Relaxed structures from a DFT study of Ga on Hf's site next to Y on Zr's site in HfZrO4 (Pc)

They can include metastable forms and reference structures, such as a clean host or a free molecule. Learned potentials proposed many of the starting structures, and made any amorphous part.

A periodic cell (GaHf23O96YZr23), relaxed in HSE06:
144
Lattice="-5.2703 -10.0914 5.0721 -5.2277 5.0457 -10.1443 5.2845 -5.0457 -10.1443" pbc="T T T"
Zr -0.011 -1.158 -17.845
O -1.477 -4.971 -16.552
O -1.355 -0.06 -16.446
O 1.664 -2.596 -15.957
O 0.209 -2.511 -15.967
O -3.176 -2.844 -15.93
Hf -2.415 -6.22 -15.223
Hf -2.548 -1.117 -15.119
Ga 0.308 -4.132 -14.911
O -1.121 -4.892 -13.988
O -3.763 -5.198 -13.941
O -3.824 -0.157 -13.917
O -1.18 0.172 -13.946
O -1.846 -2.203 -13.477
O -4.494 -7.88 -13.445
O -1.887 -7.182 -13.371
O -4.476 -2.825 -13.44
O 0.75 -2.935 -13.342
Zr -2.739 -8.87 -12.684
Zr -5.372 -6.227 -12.675
Zr -2.729 -3.863 -12.676
Zr -0.115 -1.226 -12.671
Zr -2.739 1.212 -12.654
Zr -0.102 -6.25 -12.636
Zr 2.528 -3.841 -12.626
O -3.996 -10.209 -11.429
O -1.349 -9.869 -11.404
O -4.015 -5.228 -11.399
O -1.38 -4.868 -11.415
O 3.875 -4.871 -11.363
O -4.009 -0.187 -11.413
O -1.39 0.165 -11.408
O 1.255 -5.238 -11.339
O -3.319 -7.889 -10.853
O -5.979 -7.308 -10.922
O -3.327 -2.853 -10.886
O -5.978 -2.218 -10.892
O -0.705 -2.216 -10.883
O -3.317 2.202 -10.911
O -0.684 -7.226 -10.835
O 1.941 -2.844 -10.84
Hf -5.058 1.158 -10.154
Hf -2.386 -11.138 -10.108
Hf -5.059 -8.926 -10.128
Hf 0.229 -8.902 -10.137
Hf -2.427 -6.213 -10.137
Hf 2.839 -6.229 -10.103
Hf -5.053 -3.861 -10.123
Hf 0.212 -3.867 -10.123
Hf -2.44 -1.174 -10.128
O -3.822 -10.271 -8.866
O -1.183 -9.881 -8.873
O -3.803 -5.227 -8.877
O -6.436 -4.882 -8.895
O -1.169 -4.866 -8.88
O 4.101 -4.839 -8.859
O -3.879 -0.258 -8.886
O -1.129 0.115 -8.908
O -6.454 0.196 -8.896
O 1.476 -5.228 -8.828
O -4.524 2.263 -8.505
O -1.912 -12.25 -8.362
O -4.538 -7.912 -8.352
O -7.154 -7.222 -8.359
O -7.152 -2.191 -8.365
O 0.734 -7.903 -8.333
O -1.914 -7.213 -8.316
O 3.403 -7.219 -8.283
O -4.552 -2.886 -8.311
O 0.751 -2.883 -8.317
O -1.901 -2.195 -8.34
Zr -0.138 -11.27 -7.593
Zr -2.779 -8.889 -7.577
Zr 2.509 -8.926 -7.613
Zr -5.391 -6.221 -7.609
Zr -0.139 -6.224 -7.605
Zr -8.024 -3.855 -7.621
Zr -2.777 -3.858 -7.598
Zr 2.515 -3.876 -7.567
Zr -0.132 -1.195 -7.597
Zr -5.395 -1.138 -7.558
Y -2.755 1.191 -7.589
O -6.649 -4.864 -6.352
O -4.034 -10.281 -6.324
O 1.186 -10.244 -6.321
O -1.412 -9.902 -6.329
O -9.289 -5.214 -6.345
O -4.024 -5.238 -6.329
O 1.201 -5.223 -6.299
O -1.41 -4.873 -6.331
O -1.345 0.116 -6.269
O -4.083 -0.148 -6.176
O -0.723 -12.285 -5.82
O -3.332 -7.903 -5.794
O -5.962 -7.254 -5.839
O -0.677 -7.235 -5.793
O -3.333 -2.854 -5.796
O 1.942 -2.897 -5.773
O -8.606 -2.838 -5.832
O -5.976 -2.215 -5.777
O -0.712 -2.224 -5.808
Hf 0.191 -13.945 -5.09
Hf -2.439 -11.255 -5.058
Hf -5.079 -8.927 -5.067
Hf 0.2 -8.907 -5.06
Hf -7.683 -6.219 -5.088
Hf -2.442 -6.222 -5.072
Hf -5.067 -3.866 -5.078
Hf 0.153 -3.857 -5.058
Hf -2.441 -1.186 -5.049
O -3.792 -10.263 -3.796
O -1.158 -9.913 -3.809
O -9.067 -5.185 -3.828
O -3.824 -5.242 -3.804
O -1.202 -4.879 -3.801
O -6.451 -4.793 -3.814
O -1.192 0.184 -3.762
O -3.771 -0.233 -3.698
O -7.117 -7.12 -3.351
O -1.913 -12.278 -3.265
O -4.553 -7.92 -3.266
O -1.913 -7.243 -3.28
O 0.71 -2.857 -3.274
O -1.906 -2.21 -3.274
O -4.544 -2.883 -3.247
Zr -5.433 -6.22 -2.563
Zr -2.787 -8.905 -2.52
Zr -0.174 -6.237 -2.512
Zr -2.784 -3.876 -2.529
Zr -0.157 -1.192 -2.514
O -4.023 -10.298 -1.257
O -1.41 -9.925 -1.261
O -1.424 -4.885 -1.266
O -4.047 -5.239 -1.247
O -6.16 -7.315 -0.781
O -3.408 -7.89 -0.737
O -3.34 -2.857 -0.71
O -0.743 -2.204 -0.741
Hf -2.461 -11.269 -0.003
Hf -5.107 -8.941 -0.002
Hf -2.468 -6.228 0.011
O -3.836 -10.266 1.254
O -3.851 -5.238 1.273
O -4.577 -7.902 1.785

A periodic cell (GaHf23O96YZr23, charge -2), relaxed in HSE06:
144
Lattice="-5.2703 -10.0914 5.0721 -5.2277 5.0457 -10.1443 5.2845 -5.0457 -10.1443" pbc="T T T"
Y -0.064 -1.256 -17.669
O -1.535 -5.024 -16.621
O -1.386 0.181 -16.406
O -0.718 -2.326 -15.768
Hf -2.42 -6.206 -15.233
Hf -2.373 -1.236 -15.183
Ga 0.312 -3.745 -15.043
O -1.104 -4.814 -14.058
O -3.783 -5.214 -13.953
O -3.792 -0.189 -13.957
O -1.148 0.178 -13.916
O -4.516 -7.89 -13.408
O -1.88 -7.177 -13.401
O -4.519 -2.866 -13.414
O 0.748 -2.87 -13.329
O -1.925 -2.133 -13.309
Zr -2.735 -8.877 -12.662
Zr -5.375 -6.224 -12.662
Zr -0.106 -6.174 -12.733
Zr -2.74 -3.862 -12.693
Zr 2.523 -3.864 -12.657
Zr -0.112 -1.185 -12.651
Zr -2.743 1.166 -12.689
O -1.355 -9.889 -11.403
O -4.008 -5.206 -11.407
O 1.253 -5.232 -11.394
O 3.889 -4.883 -11.412
O -1.364 -4.845 -11.445
O -3.994 -0.203 -11.41
O -1.378 0.195 -11.382
O -3.93 -10.188 -11.341
O -3.331 -7.844 -10.866
O -5.943 -7.23 -10.858
O -0.691 -7.218 -10.88
O -5.946 -2.2 -10.899
O -3.306 2.195 -10.916
O -3.306 -2.871 -10.842
O 1.951 -2.866 -10.835
O -0.67 -2.177 -10.822
Hf 0.194 -8.902 -10.154
Hf -2.414 -6.2 -10.158
Hf -5.038 1.158 -10.162
Hf -2.436 -11.247 -10.143
Hf -5.053 -8.913 -10.124
Hf 2.84 -6.227 -10.127
Hf -5.057 -3.856 -10.125
Hf 0.217 -3.873 -10.137
Hf -2.419 -1.182 -10.133
O -1.184 -9.902 -8.871
O -3.808 -5.234 -8.878
O 1.431 -5.244 -8.873
O -6.429 -4.884 -8.873
O -1.182 -4.857 -8.894
O 4.018 -4.81 -8.897
O -3.799 -0.261 -8.854
O -6.42 0.154 -8.933
O -1.179 0.175 -8.858
O -3.805 -10.272 -8.841
O -4.459 2.085 -8.454
O 3.297 -7.28 -8.391
O -7.157 -2.218 -8.39
O -1.912 -12.268 -8.338
O -4.541 -7.917 -8.317
O 0.669 -7.922 -8.345
O -7.157 -7.234 -8.343
O -1.928 -7.21 -8.342
O -4.552 -2.885 -8.316
O 0.732 -2.876 -8.325
O -1.898 -2.188 -8.326
Zr -0.152 -11.278 -7.601
Zr -2.766 -8.9 -7.59
Zr 2.467 -8.921 -7.612
Zr -5.399 -6.23 -7.596
Zr -0.141 -6.225 -7.613
Zr -8.022 -3.853 -7.598
Zr -2.784 -3.856 -7.61
Zr 2.512 -3.896 -7.597
Zr -0.143 -1.195 -7.59
Zr -5.404 -1.144 -7.564
Zr -2.826 1.176 -7.572
O -4.029 -10.276 -6.305
O 1.146 -10.268 -6.322
O -1.428 -9.913 -6.318
O -9.29 -5.24 -6.328
O -4.026 -5.227 -6.33
O 1.225 -5.23 -6.343
O -6.665 -4.876 -6.327
O -1.404 -4.859 -6.347
O -4.101 -0.112 -6.273
O -1.412 0.176 -6.317
O -0.722 -12.294 -5.789
O -3.343 -7.898 -5.786
O 1.883 -7.904 -5.804
O -5.953 -7.23 -5.778
O -0.727 -7.236 -5.808
O 1.922 -2.85 -5.789
O -8.609 -2.841 -5.823
O -3.34 -2.838 -5.807
O -5.978 -2.227 -5.794
O -0.711 -2.189 -5.79
O -3.378 2.245 -5.805
Hf 0.182 -13.978 -5.05
Hf -5.08 -8.921 -5.052
Hf 0.167 -8.911 -5.071
Hf -7.706 -6.229 -5.054
Hf -2.444 -6.213 -5.077
Hf -5.071 -3.868 -5.068
Hf 0.196 -3.872 -5.085
Hf -2.473 -1.149 -5.063
Hf -2.442 -11.275 -5.044
O -3.819 -10.267 -3.789
O -1.189 -9.913 -3.793
O -3.809 -5.221 -3.803
O -9.011 -5.149 -3.825
O -6.422 -4.859 -3.797
O -1.188 -4.869 -3.827
O -3.785 -0.164 -3.768
O -1.179 0.178 -3.803
O -4.547 -7.912 -3.258
O -1.918 -7.23 -3.282
O 0.711 -2.878 -3.277
O -4.543 -2.849 -3.282
O -1.92 -2.178 -3.275
O -1.928 -12.25 -3.226
O -7.179 -7.217 -3.244
Zr -0.149 -6.224 -2.551
Zr -2.781 -8.905 -2.522
Zr -5.411 -6.228 -2.527
Zr -2.782 -3.853 -2.532
Zr -0.147 -1.192 -2.535
O -4.045 -10.274 -1.253
O -4.035 -5.23 -1.264
O -1.412 -4.879 -1.298
O -1.416 -9.904 -1.25
O -3.356 -7.901 -0.732
O -5.983 -7.232 -0.717
O -3.356 -2.86 -0.737
O -0.724 -2.214 -0.747
Hf -2.455 -11.269 0.006
Hf -5.091 -8.914 0.004
Hf -2.445 -6.218 -0.004
O -3.827 -10.269 1.27
O -3.843 -5.24 1.26
O -4.573 -7.916 1.801

A periodic cell (GaHf23O96YZr23), relaxed in DD-r2SCAN (20.5% exact exchange):
144
Lattice="-5.2573 -10.0683 5.0593 -5.2122 5.0342 -10.1186 5.2723 -5.0342 -10.1186" pbc="T T T"
Zr -0.009 -1.158 -17.797
O -1.461 -4.953 -16.504
O -1.34 -0.052 -16.401
O -3.164 -2.842 -15.876
O 1.649 -2.596 -15.895
O 0.189 -2.502 -15.913
Hf -2.405 -6.203 -15.183
Hf -2.533 -1.114 -15.082
Ga 0.306 -4.123 -14.877
O -1.12 -4.873 -13.955
O -3.759 -5.195 -13.908
O -3.815 -0.167 -13.886
O -1.181 0.178 -13.912
O -4.487 -7.873 -13.4
O -4.469 -2.832 -13.395
O -1.845 -2.189 -13.433
O -1.888 -7.155 -13.326
O 0.741 -2.94 -13.302
Zr -2.727 -8.852 -12.653
Zr -5.354 -6.21 -12.644
Zr -0.099 -6.234 -12.604
Zr -2.717 -3.858 -12.644
Zr 2.524 -3.836 -12.596
Zr -0.11 -1.223 -12.639
Zr -2.728 1.206 -12.622
O -3.975 -10.193 -11.399
O -1.336 -9.846 -11.374
O -3.993 -5.221 -11.369
O -1.366 -4.854 -11.384
O -3.988 -0.191 -11.383
O -1.375 0.167 -11.379
O 1.263 -5.23 -11.312
O 3.875 -4.857 -11.335
O -5.958 -7.288 -10.882
O -5.958 -2.21 -10.853
O -3.303 2.193 -10.871
O -3.305 -7.877 -10.811
O -0.677 -7.207 -10.794
O -3.313 -2.85 -10.845
O 1.94 -2.842 -10.802
O -0.698 -2.208 -10.842
Hf -2.381 -11.112 -10.084
Hf -5.045 -8.91 -10.103
Hf 0.229 -8.885 -10.109
Hf -2.42 -6.198 -10.111
Hf 2.834 -6.213 -10.079
Hf -5.038 -3.855 -10.099
Hf 0.213 -3.862 -10.098
Hf -2.431 -1.169 -10.101
Hf -5.041 1.153 -10.127
O -1.187 -9.853 -8.853
O -3.799 -5.223 -8.857
O -6.425 -4.863 -8.874
O -1.172 -4.849 -8.86
O -3.871 -0.262 -8.864
O -1.13 0.121 -8.886
O -6.441 0.201 -8.875
O -3.818 -10.256 -8.846
O 1.466 -5.223 -8.81
O 4.084 -4.823 -8.837
O -4.521 2.244 -8.47
O -1.914 -12.213 -8.333
O -4.533 -7.906 -8.32
O 0.724 -7.897 -8.3
O -7.141 -7.195 -8.327
O -1.915 -7.186 -8.285
O 3.386 -7.193 -8.252
O -4.545 -2.889 -8.281
O 0.743 -2.887 -8.286
O -7.139 -2.176 -8.334
O -1.902 -2.181 -8.309
Zr -0.135 -11.244 -7.573
Zr -2.769 -8.871 -7.559
Zr 2.506 -8.907 -7.592
Zr -5.374 -6.206 -7.59
Zr -0.136 -6.209 -7.585
Zr -2.766 -3.852 -7.58
Zr -8 -3.848 -7.601
Zr -0.13 -1.192 -7.578
Y -2.745 1.191 -7.566
Zr 2.511 -3.868 -7.548
Zr -5.377 -1.135 -7.537
O -4.013 -10.261 -6.307
O 1.192 -10.225 -6.304
O -1.399 -9.875 -6.312
O -9.255 -5.206 -6.328
O -4.004 -5.23 -6.313
O 1.208 -5.215 -6.284
O -1.396 -4.858 -6.314
O -6.622 -4.849 -6.335
O -1.336 0.114 -6.253
O -4.069 -0.145 -6.159
O -0.717 -12.254 -5.793
O -3.319 -7.89 -5.766
O -5.942 -7.233 -5.81
O -0.671 -7.214 -5.765
O -8.579 -2.835 -5.806
O -3.321 -2.85 -5.771
O -0.705 -2.217 -5.779
O 1.941 -2.894 -5.745
O -5.956 -2.207 -5.749
Hf 0.191 -13.916 -5.076
Hf -5.066 -8.91 -5.054
Hf -7.663 -6.202 -5.076
Hf -2.435 -6.206 -5.059
Hf -5.053 -3.86 -5.066
Hf -2.433 -11.227 -5.045
Hf 0.2 -8.89 -5.048
Hf 0.155 -3.853 -5.046
Hf -2.435 -1.182 -5.035
O -3.789 -10.247 -3.788
O -1.163 -9.883 -3.801
O -9.049 -5.179 -3.822
O -3.82 -5.237 -3.797
O -1.204 -4.862 -3.793
O -6.439 -4.774 -3.808
O -1.196 0.19 -3.756
O -3.769 -0.236 -3.694
O -1.916 -7.216 -3.262
O -7.111 -7.09 -3.332
O 0.701 -2.864 -3.254
O -1.908 -2.194 -3.255
O -1.915 -12.24 -3.247
O -4.549 -7.912 -3.248
O -4.538 -2.886 -3.23
Zr -5.417 -6.205 -2.557
Zr -2.778 -8.887 -2.514
Zr -0.171 -6.223 -2.506
Zr -2.775 -3.869 -2.521
Zr -0.154 -1.189 -2.508
O -4.005 -10.277 -1.253
O -1.398 -9.899 -1.257
O -1.412 -4.87 -1.261
O -4.03 -5.231 -1.243
O -6.15 -7.302 -0.772
O -3.398 -7.874 -0.723
O -3.328 -2.855 -0.695
O -0.737 -2.196 -0.726
Hf -2.455 -11.242 -0.002
Hf -5.094 -8.924 -0.001
Hf -2.461 -6.212 0.012
O -3.835 -10.251 1.249
O -3.848 -5.234 1.268
O -4.573 -7.894 1.79

A periodic cell (GaHf23O96YZr23, charge -2), relaxed in DD-r2SCAN (20.5% exact exchange):
144
Lattice="-5.2573 -10.0683 5.0593 -5.2122 5.0342 -10.1186 5.2723 -5.0342 -10.1186" pbc="T T T"
Y -0.057 -1.251 -17.623
O -1.511 -5.001 -16.568
O -1.368 0.186 -16.362
O -0.704 -2.314 -15.708
Hf -2.407 -6.186 -15.193
Hf -2.363 -1.227 -15.144
Ga 0.317 -3.731 -14.987
O -1.103 -4.79 -14.021
O -3.776 -5.208 -13.918
O -3.787 -0.194 -13.924
O -1.15 0.188 -13.883
O -4.507 -7.882 -13.36
O -1.879 -7.147 -13.355
O -4.511 -2.87 -13.367
O 0.741 -2.872 -13.274
O -1.925 -2.114 -13.262
Zr -0.101 -6.157 -12.699
Zr -2.725 -3.853 -12.661
Zr -2.732 1.163 -12.655
Zr -2.722 -8.858 -12.629
Zr -5.355 -6.207 -12.628
Zr 2.523 -3.855 -12.623
Zr -0.108 -1.176 -12.617
O -1.34 -9.863 -11.371
O -3.983 -5.197 -11.376
O 1.264 -5.224 -11.366
O 3.893 -4.865 -11.38
O -1.347 -4.828 -11.412
O -3.972 -0.204 -11.382
O -1.362 0.2 -11.351
O -3.908 -10.169 -11.31
O -5.923 -2.189 -10.856
O -3.29 2.187 -10.873
O -3.314 -7.83 -10.822
O -5.919 -7.207 -10.815
O -0.682 -7.197 -10.838
O -3.29 -2.867 -10.799
O 1.955 -2.864 -10.789
O -0.66 -2.165 -10.778
Hf -2.427 -11.222 -10.115
Hf -5.036 -8.894 -10.097
Hf 0.197 -8.883 -10.124
Hf -2.404 -6.182 -10.129
Hf 2.837 -6.21 -10.1
Hf 0.22 -3.865 -10.111
Hf -5.039 -3.848 -10.098
Hf -2.41 -1.176 -10.107
Hf -5.021 1.153 -10.135
O -3.803 -5.228 -8.856
O 1.423 -5.237 -8.854
O -6.416 -4.863 -8.851
O -1.183 -4.836 -8.872
O 4.006 -4.791 -8.875
O -6.411 0.165 -8.909
O -3.8 -10.255 -8.82
O -1.187 -9.872 -8.849
O -3.796 -0.265 -8.841
O -1.182 0.185 -8.836
O 3.281 -7.248 -8.354
O -7.142 -2.201 -8.356
O -4.455 2.067 -8.418
O -1.912 -12.227 -8.301
O -4.534 -7.909 -8.283
O 0.663 -7.916 -8.309
O -7.144 -7.204 -8.308
O -1.926 -7.182 -8.308
O -4.543 -2.888 -8.282
O 0.725 -2.881 -8.29
O -1.899 -2.169 -8.291
Zr -0.146 -11.249 -7.58
Zr -2.754 -8.88 -7.569
Zr 2.469 -8.901 -7.591
Zr -5.381 -6.213 -7.576
Zr -0.135 -6.209 -7.592
Zr 2.509 -3.886 -7.576
Zr -7.997 -3.845 -7.576
Zr -2.771 -3.848 -7.589
Zr -0.138 -1.19 -7.57
Zr -2.815 1.167 -7.551
Zr -5.385 -1.139 -7.544
O -4.006 -10.254 -6.286
O 1.159 -10.246 -6.304
O -1.411 -9.886 -6.3
O -9.253 -5.23 -6.31
O -4.004 -5.22 -6.312
O 1.235 -5.222 -6.324
O -6.635 -4.86 -6.307
O -1.388 -4.844 -6.328
O -4.064 -0.132 -6.264
O -1.391 0.182 -6.298
O -0.712 -12.26 -5.758
O -3.327 -7.883 -5.756
O 1.886 -7.889 -5.772
O -0.718 -7.214 -5.777
O -8.579 -2.836 -5.794
O -3.322 -2.841 -5.773
O 1.923 -2.847 -5.758
O -5.956 -2.216 -5.764
O -0.703 -2.179 -5.76
O -3.369 2.226 -5.763
O -5.931 -7.208 -5.746
Hf 0.17 -8.892 -5.056
Hf -2.436 -6.195 -5.062
Hf -5.055 -3.861 -5.054
Hf 0.197 -3.865 -5.071
Hf -2.465 -1.142 -5.053
Hf 0.185 -13.946 -5.035
Hf -2.432 -11.245 -5.03
Hf -5.064 -8.901 -5.037
Hf -7.684 -6.211 -5.039
O -3.815 -10.25 -3.78
O -1.191 -9.881 -3.784
O -3.805 -5.216 -3.793
O -8.991 -5.143 -3.815
O -6.41 -4.839 -3.786
O -1.192 -4.847 -3.817
O -3.786 -0.156 -3.771
O -1.183 0.187 -3.794
O -1.919 -7.201 -3.261
O 0.701 -2.882 -3.255
O -4.536 -2.85 -3.262
O -1.924 -2.157 -3.252
O -1.928 -12.21 -3.204
O -4.542 -7.905 -3.236
O -7.17 -7.188 -3.22
Zr -2.77 -8.885 -2.515
Zr -5.394 -6.212 -2.518
Zr -0.146 -6.207 -2.543
Zr -2.771 -3.844 -2.525
Zr -0.144 -1.186 -2.527
O -4.015 -5.221 -1.258
O -1.398 -4.863 -1.291
O -4.022 -10.254 -1.248
O -1.4 -9.876 -1.244
O -3.343 -7.885 -0.716
O -5.965 -7.212 -0.699
O -3.342 -2.857 -0.718
O -0.717 -2.203 -0.73
Hf -2.446 -11.24 0.007
Hf -5.075 -8.897 0.005
Hf -2.438 -6.201 -0.002
O -3.824 -10.252 1.265
O -3.838 -5.235 1.257
O -4.568 -7.908 1.809

A periodic cell (GaHf23O96YZr23), relaxed in r2SCAN:
144
Lattice="-5.2808 -10.1022 5.078 -5.2348 5.0511 -10.1561 5.2962 -5.0511 -10.1561" pbc="T T T"
Zr -0.006 -1.162 -17.865
O -1.468 -4.969 -16.561
O -1.346 -0.053 -16.461
O 0.182 -2.501 -15.966
O -3.175 -2.849 -15.933
O 1.672 -2.608 -15.948
Hf -2.416 -6.225 -15.242
Hf -2.542 -1.116 -15.141
Ga 0.31 -4.137 -14.935
O -3.771 -5.216 -13.959
O -1.124 -4.89 -14.004
O -1.181 0.183 -13.964
O -3.828 -0.17 -13.937
O -4.511 -7.902 -13.451
O -1.856 -2.195 -13.484
O -1.9 -7.177 -13.375
O -4.494 -2.846 -13.443
O 0.741 -2.951 -13.341
Zr -2.738 -8.882 -12.704
Zr -0.097 -6.256 -12.652
Zr -5.376 -6.231 -12.694
Zr -2.728 -3.871 -12.694
Zr -0.109 -1.226 -12.688
Zr -2.739 1.211 -12.672
Zr 2.538 -3.846 -12.644
O -3.992 -10.227 -11.439
O -1.341 -9.874 -11.415
O -4.014 -5.239 -11.408
O 1.266 -5.248 -11.35
O -1.375 -4.869 -11.423
O 3.89 -4.873 -11.373
O -4.009 -0.193 -11.423
O -1.385 0.169 -11.418
O -5.984 -7.315 -10.92
O -3.327 -2.858 -10.883
O -5.985 -2.22 -10.891
O -0.7 -2.217 -10.877
O -3.317 2.201 -10.908
O -3.319 -7.901 -10.849
O -0.679 -7.233 -10.831
O 1.951 -2.85 -10.837
Hf -2.429 -6.219 -10.151
Hf -5.063 1.156 -10.168
Hf -2.387 -11.144 -10.123
Hf -5.065 -8.94 -10.144
Hf 0.234 -8.914 -10.15
Hf 2.848 -6.234 -10.118
Hf -5.059 -3.868 -10.139
Hf 0.216 -3.874 -10.138
Hf -2.441 -1.173 -10.142
O -3.831 -10.293 -8.878
O -1.187 -9.882 -8.885
O -3.81 -5.243 -8.89
O -6.449 -4.878 -8.908
O -1.172 -4.862 -8.892
O 4.107 -4.835 -8.87
O -3.883 -0.267 -8.899
O -1.132 0.125 -8.919
O -6.464 0.203 -8.908
O 1.478 -5.243 -8.842
O -4.544 2.245 -8.5
O -1.925 -12.25 -8.362
O -4.557 -7.935 -8.352
O -7.178 -7.215 -8.358
O -7.175 -2.182 -8.366
O 0.725 -7.926 -8.331
O -1.927 -7.208 -8.316
O 3.399 -7.216 -8.286
O -4.57 -2.902 -8.312
O 0.743 -2.9 -8.317
O -1.915 -2.184 -8.339
Zr -0.134 -11.282 -7.603
Zr -2.781 -8.9 -7.589
Zr 2.519 -8.935 -7.622
Zr -5.396 -6.226 -7.622
Zr -0.135 -6.23 -7.617
Zr -8.034 -3.862 -7.633
Zr -2.777 -3.865 -7.611
Zr 2.525 -3.881 -7.578
Zr -0.129 -1.196 -7.61
Zr -5.398 -1.139 -7.57
Y -2.757 1.192 -7.597
O -6.653 -4.865 -6.357
O -4.035 -10.296 -6.326
O 1.196 -10.26 -6.323
O -1.408 -9.908 -6.332
O -9.299 -5.225 -6.349
O -4.024 -5.249 -6.333
O 1.21 -5.234 -6.305
O -1.405 -4.874 -6.334
O -1.344 0.116 -6.274
O -4.086 -0.15 -6.185
O -0.719 -12.297 -5.812
O -3.333 -7.914 -5.785
O -5.967 -7.26 -5.829
O -0.673 -7.241 -5.785
O -3.335 -2.858 -5.79
O 1.951 -2.902 -5.764
O -8.617 -2.843 -5.826
O -5.983 -2.216 -5.768
O -0.708 -2.226 -5.799
Hf 0.193 -13.964 -5.098
Hf -2.442 -11.265 -5.066
Hf -5.087 -8.94 -5.075
Hf 0.202 -8.919 -5.068
Hf -7.695 -6.224 -5.099
Hf -2.445 -6.227 -5.081
Hf -5.074 -3.873 -5.088
Hf 0.157 -3.866 -5.068
Hf -2.444 -1.187 -5.058
O -3.801 -10.284 -3.802
O -1.163 -9.913 -3.816
O -3.832 -5.258 -3.811
O -9.084 -5.2 -3.838
O -1.205 -4.876 -3.807
O -6.463 -4.787 -3.823
O -1.196 0.193 -3.769
O -3.781 -0.239 -3.709
O -1.927 -12.278 -3.258
O -4.575 -7.942 -3.26
O -1.929 -7.238 -3.275
O -7.148 -7.111 -3.344
O 0.699 -2.877 -3.267
O -1.922 -2.199 -3.268
O -4.562 -2.898 -3.242
Zr -5.441 -6.225 -2.571
Zr -2.79 -8.917 -2.526
Zr -0.172 -6.245 -2.517
Zr -2.786 -3.883 -2.534
Zr -0.154 -1.193 -2.52
O -4.026 -10.314 -1.254
O -1.408 -9.932 -1.259
O -1.422 -4.886 -1.262
O -4.051 -5.251 -1.244
O -6.18 -7.328 -0.77
O -3.415 -7.899 -0.724
O -3.343 -2.862 -0.696
O -0.74 -2.207 -0.728
Hf -2.465 -11.28 -0.005
Hf -5.116 -8.955 -0.004
Hf -2.472 -6.233 0.009
O -3.848 -10.288 1.253
O -3.86 -5.253 1.273
O -4.598 -7.923 1.795
